Simulation summary

Compound; Symmetry; System; Functional; Remark; Zr-91 spin-dipolar hyperfine constant A_dip (A∥ = A_iso + 2A_dip) [MHz]
monoclinic ZrO2; P21/c; vacancy of Zr, charge -1, spin 1/2, about C1 symmetry, nucleus: Zr with 7 O at 2.03 to 2.29 Å, 3.13 Å from the atom with the most spin; DD-PBE0 on HSE06 geometries; "the state is in doubt; the isotropic part lacks core polarization"; -0.68